Q: What does r2SCAN+rVV10 give for Pt(Cu) in 3R beta-CuCNS [R3m] (1 of 8 replaced)?
A: The substitution energy is 2.00 eV.

Task: estimate the PET-MAD-S 1.6 (machine-learned potential) result for Cd(In) (5-fold site) in Ga4 In7 Sr3 [P-1] (1 of 14 replaced).
Answer: substitution energy 0.06 eV

Q: What does r2SCAN meta-GGA give for Sc substituting for Ta in C14 TaCo2 [P63/mmc] (1 in 12)?
A: The substitution energy is -0.23 eV.

Q: What does MACE-MPA-0 (machine-learned potential) give for Pb(Al) in Al1 Cr1 S4 Zn1 [Imma] (1 of 4 replaced)?
A: The substitution energy is 3.05 eV.

Q: What does DFT (PBEsol) give for Zr(Sr) (13-fold site) in Ba1 Sr3 Zn2 [P4mm] (1 of 12 replaced)?
A: The substitution energy is 1.21 eV.

Task: estimate the BEEF-vdW result for Zn substituting for Al (site 3 of 8) in Ti2TaMoAl8 [Pmm2] (1 in 16) (remark: doubtful: it includes the strain energy of another functional's geometry).
Answer: substitution energy 0.38 eV

Q: What does r2SCAN+SOC give for Sb(Al) in Nb2AlC MAX phase [P6_3/mmc] (1 of 8 replaced) (remark: doubtful: it includes the strain energy of another functional's geometry)?
A: The substitution energy is 0.67 eV.

Task: estimate the HSE06 hybrid DFT result for Zn substituting for Fe in D019 Fe3Sn [P63/mmc] (1 in 18) (remark: doubtful: the cells may differ in a second way, such as a distortion that only some of them made, so their differences needn't come from the stated change).
Answer: substitution energy -0.09 eV